orthorhombic BaIn$_{2}$Sn$_{6}$ intermetallic (space group Immm) | DFT-r2SCAN | theoretical band gap with spin-orbit coupling 0.00 eV
orthorhombic strontium thorium sulfide (Sr$_{2}$ThS$_{4}$) (space group Pbam) | r2SCAN+rVV10 | electrons per atom (filled shells, Th 6d) 2.2 | electrons per atom (filled shells, Th 5f) 0.7 | band centre from the valence band top (filled shells, Th 5f) -0.90 eV | electrons per atom (filled shells, S 3p) 5.1 | band centre from the valence band top (filled shells, S 3p) -1.39 eV
cubic strontium magnesium oxide (Sr$_{3}$MgO) (space group Pm$\bar{3}$m) | r2SCAN+rVV10 | volume 29.5 Å³/atom
rhombohedral lithium calcium gold arsenide (Li$_{2}$CaAu$_{2}$As$_{2}$) (space group R$\bar{3}$m) | DFT-r2SCAN | theoretical band gap with spin-orbit coupling 0.00 eV